| Formula | Symmetry | Theory | Atomic volume [Å³/atom] |
|---|---|---|---|
| triclinic Mn1 N1 | P1̄ | r2SCAN | 11.3 |
| V4Ru5Si | P4/mmm | r2SCAN | 13.2 |
| cubic Al1 Cs2 F6 | Fm3̄m | r2SCAN | 20.0 |
| tetragonal Ba2 O4 Pt1 Rb1 | I4/mmm | r2SCAN | 18.3 |